compound; symmetry; case; functional; remark; result
α-cristobalite SiO2(101) with 4.9 NH2 per nm²; -; reaction N-H* + Zr(NMe2)4 → N-Zr(NMe2)3* + HNMe2 (first ligand exchange), 1.63 nm² cell; RPBE//r2SCAN+rVV10; "r2SCAN+rVV10 missed its lab check on barriers; the surface is metastable, as it has a lower form"; "activation barrier (from the adsorbed state) 0.56 eV; transition-state energy (relative to the separated reactants) 1.21 eV; reverse barrier (from the adsorbed products) 0.71 eV; overall barrier (largest rise from any state to a later one, desorption included) 1.21 eV"
gas-phase reaction cyclo[C(CH2CH3)(SiH3)CHCHCHCH] → cyclo[C(CHCH3)CHCHCHCH] + SiH4; -; -; transition-state theory on ωB97M(2)//PBE0-D3(BJ) with Lindemann falloff; the same calculation in ωB97M-V missed its lab check on main-group rates; log10 of the rate constant in s⁻¹ (300 °C, in 100 Pa of N2) -13.1
SiBr₂I₂ on Si-terminated h-MoSi₂(10-11); -; -; detailed balance with unit sticking on rev-vdW-DF2; this method missed its lab check on binding energies; "log10 of the desorption rate constant in s⁻¹ (200 °C) 11.0; log10 of the desorption rate constant in s⁻¹ (300 °C) 12.1; log10 of the desorption rate constant in s⁻¹ (400 °C) 12.8"
bilayer of GaSe-type In2SSe (S-In-In-Se from the bottom) on InSe in AbbA AbbA stacking; -; registry given bottom first, anions in caps, strained to a shared lattice constant a; r2SCAN+rVV10; not checked against measurements; "energy relative to AbbA BccB stacking 89.04 meV per unit cell; interlayer spacing between the facing atomic planes 3.832 Å; electrostatic potential step (vacuum above minus below) 190.2 mV"
t-ZrO₂ (001) slab in vacuum (P42/nmc, 2 cation layers); -; indices in the a, b, c = 3.6, 3.6, 5.2 Å setting, adsorbate-free; one-shot HSE06 on r2SCAN+rVV10 orbitals and geometries; "not checked against measurements; the k-mesh can miss a band edge"; "ionisation energy (mean of both faces) 8.39 eV; electron affinity (mean of both faces) 3.00 eV; calculated band gap (counting any surface states) 5.38 eV"
Rh(111) slab with a CH₃ adsorbate layer; -; slab cell with a surface area of 1.01 nm²; optB88-vdW//rev-vdW-DF2; -; mean adsorption energy per adsorbate (negative if bound) (9.9 per nm²) -1.74 eV
isolated system of one neutral scandium atom and one neutral krypton atom; -; for the lowest-energy unrestricted determinant found; scalar-relativistic PBE0; unlike r2SCAN's; "net number of unpaired spins (1.1 Å apart) 3; net number of unpaired spins (1.2 Å apart) 1"
a-HfO₂ (6.7 OH/nm²); -; "reaction EtSH → SEt* + H* (by S-H scission; EtSH = ethanethiol), supercell area 1.19 nm², p_gas = 10 Pa"; transition-state theory on HSE06-D3(BJ)//r2SCAN+rVV10; "r2SCAN+rVV10 missed its lab check on sticking probabilities; one patch of a glass that a learned potential made; other bonds change too; with estimated vibrations"; log10 of the rate constant of the reaction from the adsorbed state in s⁻¹ (250 °C) 9.2
amorphous MgSiO₃ (a-MgSiO₃); -; -; r2SCAN on r2SCAN+rVV10 cells; a learned potential made the glass; "static dielectric constant 7.14; electronic dielectric constant 2.53"
isolated system of one neutral hydrogen atom and one neutral argon atom; -; lowest-energy electronic solution found; scalar-relativistic r2SCAN; -; "highest occupied orbital energy (0.25 Å apart) -2.53 eV; highest occupied orbital energy (0.3 Å apart) -2.48 eV; highest occupied orbital energy (0.35 Å apart) -2.45 eV; highest occupied orbital energy (0.4 Å apart) -2.45 eV; highest occupied orbital energy (0.45 Å apart) -2.46 eV; highest occupied orbital energy (0.5 Å apart) -2.46 eV"
bare RuAl (110) substrate; -; C atom (bonded to 3 C, and to Ru of the surface) of intact adsorbed Ru(EtCp)2, surface coverage 1.00 nm⁻²; r2SCAN+rVV10; "partly dissociated, with a bond stretched by over 18%; at best metastable, as a reacted form is lower"; "shortest bond length C-C 1.43 Å; longest bond length C-C 1.50 Å; bond length C-Ru (to the surface) 2.35 Å; height above the adsorbate-free surface's top heavy atom 2.7 Å"
zincite (ZnO); -; vacancy-tin pair (V(Zn)–Sn(Zn)), charge state +2, S = 1, approximately Cs symmetry; DFT-HSE06; -; "net spin on all the O atoms 1.96 electrons; net spin on all the Sn atoms 0.00 electrons; net spin on all the Zn atoms 0.04 electrons"
Si3 Ti5; P6₃/mcm; nickel replacing titanium (Ni(Ti)), lowest-energy inequivalent site; DFT-r2SCAN; a lower electronic state may exist; "magnetic moment of Ni 0.0 μB; relaxation volume -7.8 Å³; shortest Ni-Ti distance 2.54 Å; shortest Ni-Si distance 2.56 Å"
amorphous mixed oxide of indium, gallium and zinc in the atomic proportions 5:1:6; -; O atom (bonded to 2 In and 1 Ga at 1.87 to 2.21 Å), pristine, quenched model 1; DFT-r2SCAN; "such values missed their lab check; a learned potential made the glass; the sign means little, as η is near 1"; "quadrupole coupling C_Q of ¹⁷O 2.23 MHz; field-gradient asymmetry η 0.96"
zinc blende ZnO co-doped with 4.17% Na and 4.17% Sc on the cation sites; -; σ = 0, single SQS configuration, Zn₄₄Na₂Sc₂O₄₈; r2SCAN+rVV10; -; "effective coordination number of Zn 4.0; mean bond length of Zn 1.966 Å; effective coordination number of Sc 4.0; mean bond length of Sc 1.985 Å; effective coordination number of Na 4.0; mean bond length of Na 2.184 Å"
monoclinic ZrO₂, space group P21/c, with Te substituted on 12.5% of the cation sublattice; -; σ = 0, single SQS configuration, Zr₂₈Te₄O₆₄; DFT (LDA); not checked against measurements; energy relative to the polar Pca21 phase -38.1 meV per formula unit
diamond cubic Si; -; gold-aluminum pair (Au(Si)–Al(Si)), charge +1, spin 1/2, about Cs symmetry, nucleus: Si with 4 Si at 2.35 to 2.36 Å, 3.77 Å from the atom with the most spin; DD-PBE0 on HSE06 geometries; -; net spin on the atom (in its Voronoi cell) 0.020 electrons
amorphous-phase InGaZnO₄; -; "In atom (with a share of the trapped electrons; neighbours O at 2.13, 2.15, 2.21, 2.40 and 2.43 Å; nearest metal In at 2.84 Å; 3.62 Å from the defect) at interstitial H (charge -1; as a hydroxyl; nearest metals Zn at 2.4 Å, Zn at 2.5 Å, In at 2.6 Å, Zn at 3.0 Å and Ga at 3.4 Å)"; DFT-r2SCAN; "not checked against measurements; a learned potential made the glass; metals trap two of the electrons, and in HSE06 such forms are almost never as stable as charge +1; without the cell's charged background, about 0.2 eV higher per unit of positive charge; with the core hole its sign may differ"; "initial-state In 1s binding-energy shift (relative to its element's mean in the defect-free film) 0.16 eV; initial-state In 1s binding-energy shift (relative to the same atom without the defect) 0.15 eV"
amorphous In-Ga-Zn oxide (In:Ga:Zn = 4:2:3); -; "O atom (bonded to 1 In, 1 Ga and 1 Zn; 2.80 Å from the defect) at interstitial H (charge -1; as H on metal; nearest metals Zn at 1.7 Å, In at 2.0 Å, Ga at 2.5 Å, Zn at 3.0 Å and In at 3.1 Å)"; DFT-r2SCAN; "such values missed their lab check; a learned potential made the glass; usually not the lowest form at this charge; includes a lasting rearrangement of the glass"; "quadrupole coupling C_Q of ¹⁷O 3.87 MHz; field-gradient asymmetry η 0.79"
Ir self-diffusion along the coherent interface of Ir(111) with Ru(0001); -; matched at 1:1 surface cells, rotated by 0°, Ru strained by 0.5% and 0.5%; DFT-PBEsol; "the same calculation in r2SCAN missed its lab check; an idealized interface; metastable, as the host can rebuild around the defect"; "migration barrier of the Ir self-interstitial (along [-101]) 0.53 eV; migration barrier of the Ir self-interstitial (along [1-21]) 0.53 eV"
pristine Mo(110); -; intact adsorbed EtOH, surface coverage 0.89 nm⁻²; r2SCAN on r2SCAN+rVV10 geometries; -; work function with the adsorbate 3.71 eV
reaction Al(N(CH3)2)3* + Ni(tmeda)Cl2* → Al(N(CH3)2)3Cl* + Ni(tmeda)Cl* on Al/Ni-terminated NiAl(110); -; tmeda: tetramethylethylenediamine; rev-vdW-DF2; "this method missed its lab check; only an estimate, as no saddle converged"; activation barrier from the separately adsorbed reactants 0.42 eV
the bcc Mo(110) / bcc W(110) junction; -; the lowest in energy of 3 small samples, listed from the bottom up, strained by up to 0.3%, close-packed rows parallel, with about 25% of the atoms exchanged at random between the two interfacial planes; PBEsol + spin-orbit coupling + Landauer transport; "the same calculation in r2SCAN missed its lab check on sharp joins of pure metals; the mixing is imposed, and needn't be stable"; "specific resistance 0.338 fΩ m²; mean electron reflection probability (incident from the lower Mo) 40.1 %; mean electron reflection probability (incident from the upper W) 7.11 %; Landauer conductance per area 0.6984 ×10¹⁵ S/m²"
gaseous SiMe2(OMe); -; name: methoxodimethylsilicon; binary-encounter-Bethe (BEB) theory on Hartree-Fock orbitals with an ωB97M-V threshold; not checked against measurements; "total electron-impact ionization cross section at 8 eV 0.174 Å²; total electron-impact ionization cross section at 10 eV 0.544 Å²; total electron-impact ionization cross section at 12 eV 0.885 Å²; total electron-impact ionization cross section at 15 eV 1.84 Å²; total electron-impact ionization cross section at 20 eV 4.69 Å²; total electron-impact ionization cross section at 30 eV 8.98 Å²"